Task: estimate the SCAN result for the rock-salt SnSe (1 1 0) surface (Fm-3m) (6.3 Å film) (remark: doubtful: it includes the strain energy of another functional's geometry).
Answer: specific surface energy 0.50 J/m²

Q: What does GGA-PBE give for the hexagonal RhCo (11-20) surface (P-6m2) (6.6 Å film)?
A: The specific surface energy is 2.33 J/m².

Q: What does revPBE give for the (100) surface of HfTiSi2 (Pmn21) (3.7 Å film) (remark: doubtful: it includes the strain energy of another functional's geometry)?
A: The specific surface energy is 1.86 J/m².

Q: What does rVV10 give for the (100) surface of TiSi (Cmmm) (5.4 Å film) (remark: doubtful: it includes the strain energy of another functional's geometry)?
A: The specific surface energy is 1.71 J/m².